With DFT-r2SCAN, we obtain for MgRu4Sn3 (R3) a volume of 17 Å³/atom.